First-principles data

crystal; case; theory; remark; passivation reaction energy (negative if exothermic) exchanging atoms with fcc Al and Si (Fermi level at mid-gap of Si) [eV]
Si dangling bond (backed by two Si and one O) with Al in place of the Si near the interface of HfO2/SiO2 on Si(001); 0.5 Å from the bottom SiO₂/Si(001) interface (interface 4), on the Si side; HSE; "one site in one model; a hybrid's energy for a metal is a doubtful reference; not checked against measurements"; -0.70